DFT results

RuRhAl₂ (Fm3̄m), spin-orbit: if heavy by r2SCAN meta-GGA → ρ(300 K) for 8 nm × 8 nm wire (r2SCAN, SOC-corrected where applicable) 13.0 μΩ-cm, electronic thermal conductivity at 300 K 269 W m-1 K-1